Calculated properties

We ran PBEsol on HSE06 geometries on W replacing Al (WAl) in AlN (charge 0, spin 3/2, about Cs symmetry, nucleus: Al with 4 N at 1.88 to 1.89 Å, 3.23 Å from the atom with the most spin) (remark: the ground state is unsure) and found that its quadrupole coupling eQVzz/h of ²⁷Al is 2.49 MHz and its net spin on the atom (in its Voronoi cell) is 0.022 electrons. When Ta at an interstitial site (Ta_i) in α-Al2O3 (R-3c) (charge +1, spin 1, about S6 symmetry, nucleus: Al with 6 O at 1.83 to 1.98 Å, 3.69 Å from the atom with the most spin, mean of 6 alike) is calculated with HSE06 hybrid DFT (remark: the sign means little, as η is near 1), the quadrupole coupling eQVzz/h of ²⁷Al is 3.21 MHz and the field-gradient asymmetry η is 0.96.